{"formula": "CH₃CH₂OH* → CH₂CH₂OH* + H* on Ru(0001) precovered with 1.3 dmpd nm⁻²", "case": "1.59 nm² cell, dmpd: 2,4-dimethylpentadienyl", "xc": "rev-vdW-DF2", "remark": "not checked against measurements", "reaction energy (each species adsorbed separately) [eV]": -0.18}
{"formula": "the reaction Hf(N(CH3)2)3Cp(NH)* → Hf(HN(CH3)2)(N(CH3)2)2CpN* on Hf/N-terminated HfN(100)", "xc": "optB88-vdW//rev-vdW-DF2", "remark": "this method puts whole depositions too far uphill", "reaction energy (each species adsorbed separately) [eV]": 0.89}